First-principles data

YScAu2Ge2 (yttrium scandium gold germanide) (P3m1) by r²SCAN => formation energy -0.85 eV per atom
Ba-Pd-Ag compound Ba12Pd6Ag (Im-3) by r²SCAN => formation energy -0.40 eV per atom
La4AuTe3 (lanthanum gold telluride) (Cmmm) by r²SCAN+rVV10 => formation energy -1.58 eV per atom
Ca-Zn-Sn compound Ca2Zn6Sn (P-3m1) by r²SCAN => formation energy -0.29 eV per atom
Ti8CrGe2 (titanium chromium germanide) (Immm) by r²SCAN => formation energy -0.27 eV per atom
V4SbTe8 (F-43m) by r²SCAN+rVV10 => formation energy -0.42 eV per atom
CuAu3F9 (copper gold fluoride) (C222_1) by r²SCAN => formation energy -1.21 eV per atom
MgHf4InC2 (magnesium hafnium indium carbide) (P-6m2) by r²SCAN => formation energy -0.68 eV per atom
Rb2Ga2Te3 (rubidium gallium telluride) (C2/m) by r²SCAN+rVV10 => formation energy -0.84 eV per atom
CaHfV2O8 (calcium hafnium vanadium oxide) (I-4m2) by r²SCAN => formation energy -3.07 eV per atom
Ba-Pt-Ga compound Ba3Pt8Ga (R3m) by r²SCAN => formation energy -0.72 eV per atom
CsRb3K4I8 (cesium rubidium potassium iodide) (R-3m) by r²SCAN+rVV10 => formation energy -1.70 eV per atom